Computed values

At the SevenNet-l3i5 (machine-learned potential) level, hexagonal Fe7Co(11-20) (P-6m2, no. 187) (6.1-Å-thick slab) shows a surface formation energy of 2.3 J m-2. At the r²SCAN level, the neutral v_Al defect (site 2 of 3) in tetragonal TiRh4Al3 (P4/mmm, no. 123) (supercell of 32 atoms) shows an electronic DOS in a window of about ±0.4 eV centered on the Fermi energy of 0.351 states/eV per atom. At the r²SCAN level, tetragonal Hf2MoPd (P4/mmm, no. 123) shows a calculated band gap Eg of 0.0 eV. According to SOGGA11, a neutral B vacancy (9-fold site) in TaRuB (Pmma) (36-atom cell) has an electronic DOS in a window of about ±0.4 eV centered on the Fermi energy of 0.429 states/eV per atom. According to PBEsol+U, the Bi_Ti defect in monoclinic MgLu2TiO6 (P2_1/c, no. 14) (1 of 4 replaced) has a calculated largest energy gap near the Fermi level of 1.756 eV and a calculated E_gap (HOMO-LUMO) of 0.205 eV. According to r²SCAN+D3(BJ), tetragonal CaInN (P4/nmm, no. 129) has an electronic DOS in a window of about ±0.4 eV centered on the Fermi energy of 0.140 states/eV per atom. According to HSE, trigonal CsGeBiBr6(11-20) (P312, no. 149) (10.9-Å-thick slab) has a calculated band gap Eg of 3.5 eV. At the GGA-PBEsol level, triclinic Cs4IrS2O2 (P-1, no. 2) shows an average distance from S to the nearest atom of 2.420 angstrom.